First-principles data

Au<sub>4</sub>Pt<sub>2</sub>La (I4/mmm); r²SCAN; worst-axis ρ<sub>0λ</sub> 35.4 ×10⁻¹⁶ Ω m²
Zr<sub>3</sub>ScC<sub>2</sub>S<sub>2</sub> (P3m1); r²SCAN; worst-axis ρ<sub>0λ</sub> 48.5 ×10⁻¹⁶ Ω m²
KNb4O6 (P4/mmm); r²SCAN; worst-axis ρ<sub>0λ</sub> 20.2 ×10⁻¹⁶ Ω m²
Sr2Cu3AuGe4 (P-4m2); r²SCAN; worst-axis ρ<sub>0λ</sub> 18.5 ×10⁻¹⁶ Ω m²
Sc3Mn7B2 (R-3m); r²SCAN; worst-axis ρ<sub>0λ</sub> 51.7 ×10⁻¹⁶ Ω m²
La2Rh3AgSb4 (P-4m2); r²SCAN; worst-axis ρ<sub>0λ</sub> 69.2 ×10⁻¹⁶ Ω m²
Ga<sub>2</sub>Ag<sub>7</sub>Mg<sub>3</sub> (I4/mmm); r²SCAN; worst-axis ρ<sub>0λ</sub> 12.1 ×10⁻¹⁶ Ω m²
Ir<sub>4</sub>Ca<sub>3</sub>Ge<sub>4</sub> (Immm); r²SCAN; worst-axis ρ<sub>0λ</sub> 53.5 ×10⁻¹⁶ Ω m²
BiGa<sub>2</sub>Mg<sub>4</sub> (I-4m2); r²SCAN; worst-axis ρ<sub>0λ</sub> 34.4 ×10⁻¹⁶ Ω m²
Mg<sub>9</sub>Y<sub>2</sub>Ba (R-3m); r²SCAN; worst-axis ρ<sub>0λ</sub> 19.8 ×10⁻¹⁶ Ω m²; degree of spin polarization of the current -16 %
NbSbTe<sub>4</sub> (Cmc2<sub>1</sub>); r2SCAN+rVV10; worst-axis ρ<sub>0λ</sub> 187 ×10⁻¹⁶ Ω m²
Ga<sub>8</sub>Ge (Fmmm); r²SCAN; worst-axis ρ<sub>0λ</sub> 8.48 ×10⁻¹⁶ Ω m²
La12Co2Ir5 (C2/m); r²SCAN; worst-axis ρ<sub>0λ</sub> 35.9 ×10⁻¹⁶ Ω m²
AuAg<sub>2</sub>Ca<sub>5</sub> (I4/mcm); r²SCAN; worst-axis ρ<sub>0λ</sub> 25.6 ×10⁻¹⁶ Ω m²
Sn<sub>2</sub>In<sub>6</sub>Mg<sub>3</sub> (P1); r²SCAN; worst-axis ρ<sub>0λ</sub> 16.5 ×10⁻¹⁶ Ω m²
GaCo<sub>2</sub>Nb<sub>2</sub> (P4/mbm); r²SCAN; worst-axis ρ<sub>0λ</sub> 29.1 ×10⁻¹⁶ Ω m²